Simulation summary

crystal & space group & theory & remark & volume per atom [Å³ per atom] \\
\hline
diphosphorus trisulfide (P$_{2}$S$_{3}$) & Pmn2$_{1}$, orthorhombic & HSE06+D3 & - & 25.7 \\
Co3Pt3Ni2 & Immm & DFT (PBEsol) & - & 12.3 \\
Pt4CuAg & I-4m2 & EAM (force field) & - & 15.3 \\
rubidium potassium sodium antimonide RbKNaSb & P$\bar{3}$m1, trigonal & r2SCAN meta-GGA & - & 39.5 \\
AgAu3Cu2Ga4 & Amm2 & r2SCAN meta-GGA & - & 16.0 \\
Yb$_{2}$Sb$_{4}$O$_{8}$BrCl & I4/mmm, #139 & r2SCAN meta-GGA & - & 15.5 \\
NbAu5 & P2/m & DFT (PBEsol) & - & 17.1 \\
Ba3Sr3BiSb2Cl3 & Cm & r2SCAN meta-GGA & - & 37.9 \\
ScBi$_{4}$SbTe$_{9}$ & Cm, monoclinic & rVV10 & - & 35.0 \\
SrCu$_{2}$SiS$_{4}$ & I$\bar{4}$2m, tetragonal & DFT (PBEsol) & - & 19.2 \\
Ba$_{2}$Bi$_{2}$O$_{2}$Te$_{3}$ & C2/m, monoclinic & r2SCAN+D3(BJ) & - & 30.0 \\
PtCu$_{4}$ intermetallic & I4/mmm, tetragonal & DFT (PBEsol) & - & 12.1 \\
calcium cadmium copper oxide Ca$_{4}$CdCu$_{3}$O$_{8}$ & I4/mmm, tetragonal & MACE-MPA-0 (machine-learned potential) & - & 12.7 \\
Nb$_{2}$Au intermetallic & P4/nmm, tetragonal & MACE-MPA-0 (machine-learned potential) & - & 18.0 \\
ordered Sr$_{0.5}$Ca$_{2.5}$IrO$_{6}$ & P1, triclinic & DFT (PBEsol) & doubtful & 14.0 \\
Fe5Co4Ni & P4/m & DFT (PBEsol) & - & 11.0 \\
La$_{6}$As$_{2}$SbBiP$_{2}$ & C2/m, monoclinic & MACE-MPA-0 (machine-learned potential) & - & 31.2 \\
niobium vanadium boride Nb$_{2}$VB$_{6}$ & R$\bar{3}$m, rhombohedral & DFT (PBEsol) & - & 8.7 \\
ordered RhAsTe$_{0.75}$Se$_{0.25}$ & R3, rhombohedral & r2SCAN meta-GGA & - & 19.4 \\
Y3Sc2GaSe6 & Cm & MS0 & - & 23.2 \\
calcium vanadium oxide CaV$_{2}$O$_{5}$ & Cmcm, orthorhombic & r2SCAN+D3(BJ) & - & 14.2 \\
Sc2Cu3 & I4/mmm & SG4 & - & 15.5 \\
lanthanum nickel telluride La$_{5}$NiTe$_{2}$ & Pbam, orthorhombic & DFT (PBEsol) & - & 29.1 \\
Ti$_{5}$B$_{3}$Si$_{2}$ & C2/m, monoclinic & r2SCAN meta-GGA & - & 13.4 \\
LiCu$_{2}$TaSe$_{2}$S$_{2}$ & P2, monoclinic & WC & - & 23.7 \\
Sr3FeSn2O9 & P-3m1 & MACE-MPA-0 (machine-learned potential) & - & 13.4 \\
HfZr4Al & Amm2 & DFT (PBEsol) & - & 21.1 \\
MnFe$_{11}$Ir$_{4}$ intermetallic & Pm$\bar{3}$m, cubic & r2SCAN meta-GGA & - & 12.9 \\
Cd$_{2}$HgSe$_{2}$Te & Cm, monoclinic & DFT (PBEsol) & - & 30.2 \\
BaCu$_{2}$Al intermetallic & Pmmn, orthorhombic & r2SCAN meta-GGA & - & 23.1 \\
RuPt$_{2}$Au intermetallic & R$\bar{3}$m, rhombohedral & DFT (PBEsol) & - & 15.1 \\
CrB-type yttrium monosilicide & - & r2SCAN meta-GGA & - & 21.7 \\